We ran DFT (PBEsol) on ordered BeS₀.₅Te₀.₅ [Pmc2₁, no. 26] and found that its theoretical density is 4.112 g/cc, its avg. NN distance rNN is 2.192 angstrom, its a-axis lattice constant is 3.698 angstrom, its lattice parameter b is 6.385 angstrom, its c-axis lattice parameter is 6.079 angstrom and its average Be-site bond length (4 nearest neighbors) is 2.274 angstrom.